Computed values

Ba1 Ni6 Sr1 (space group R-3m), (1,1) superlattice by WC (remark: doubtful) => density of states within about 0.4 eV of the Fermi level 1.266 states/eV per atom
rock-salt zirconium(IV) carbide by r2SCAN+rVV10 => density of states within about 0.4 eV of the Fermi level 0.142 states/eV per atom
Ca1 H2 Li4 P2 Pb1 (space group Amm2), (1,1) superlattice by SCAN => density of states within about 0.4 eV of the Fermi level 0.077 states/eV per atom
B2 RhIn by r2SCAN => density of states within about 0.4 eV of the Fermi level 0.488 states/eV per atom
Co3 Pt1 (space group I4/mmm) by LDA => density of states within about 0.4 eV of the Fermi level 1.255 states/eV per atom, spin polarisation near the Fermi level -37.71 %, largest spin moment on one atom 1.638 μB, magnetocrystalline anisotropy (positive for an easy axis) 0.019 meV/atom, magnetocrystalline anisotropy per volume (positive for an easy axis) 0.263 MJ/m³, orbital moment of the most magnetic element 0.071 μB [observed: Co3 Pt1 (phase not stated): magnetic anisotropy constant 2 MJ/m³ (K1)]
B1 Pt3 Sr1 (space group P4mm) by revTPSS => density of states within about 0.4 eV of the Fermi level 0.359 states/eV per atom
Pb2 Pt1 Yb1 (space group P4/mmm) by r2SCAN (remark: doubtful: two programs disagree under PBEsol) => density of states within about 0.4 eV of the Fermi level 0.426 states/eV per atom
Co3 Mn1 (space group P4/mmm) by PBEsol (remark: doubtful) => density of states within about 0.4 eV of the Fermi level 1.254 states/eV per atom
As2 Cu3 Y1 (space group P-3m1) by r2SCAN => density of states within about 0.4 eV of the Fermi level 0.081 states/eV per atom
WNi4 (space group Immm) by r2SCAN-L (remark: doubtful: the average over energy may be far from the value at the Fermi level itself, and can even change the other way) => density of states within about 0.4 eV of the Fermi level 1.347 states/eV per atom
Al1 Co4 Fe2 Ga1 (space group P4/nmm), (2,2) superlattice by WC => density of states within about 0.4 eV of the Fermi level 0.509 states/eV per atom, spin polarisation near the Fermi level -14.25 %, largest spin moment on one atom 2.664 μB
monoclinic cobalt monogermanide (space group C2/m) by SCAN+rVV10 => density of states within about 0.4 eV of the Fermi level 0.585 states/eV per atom
Cr2C (space group I4/mcm) by PBEsol => density of states within about 0.4 eV of the Fermi level 0.862 states/eV per atom
Pt3 Ta1 (space group P-6m2) by mBEEF => density of states within about 0.4 eV of the Fermi level 0.686 states/eV per atom
TiMoS2TeSe (space group P3m1), 2 + 2 superlattice by mBEEF => density of states within about 0.4 eV of the Fermi level 0.350 states/eV per atom
Nb1 Pt2 Se6 Ta1 Te2 (space group P3m1), (2,2) superlattice by HISS => density of states within about 0.4 eV of the Fermi level 0.273 states/eV per atom